Calculated properties

With r²SCAN+rVV10//rev-vdW-DF2, we obtain for SiH4(a) → SiH3(a) + H(a) on the Mo(110) surface with a preadsorbed bromine density of 6.2 atoms/nm² (1.12 nm² surface supercell) (remark: not checked against measurements; an adsorbed state may be short-lived; it may split as it lands) a ΔE_rxn (species adsorbed separately) of -0.83 eV.

With optB88-vdW//rev-vdW-DF2, we obtain for the reaction Ru(CH2CHCHCH2)(PhEt)* + O* → Ru(CH2CHCHCH2)* + cyclo[C(CH2CH3)CH(O)CHCHCHCH]* on Ru(10-15) (PhEt: ethylbenzene) (remark: this method puts whole depositions too far uphill) a ΔE_rxn (species adsorbed separately) of -0.08 eV.